PBEsol gives InV4C2Sb (11-20) in P-6m2, hexagonal (t_film = 4.6 Å) a N(E) within ~0.2 eV of E_F of 0.774 states/eV per atom.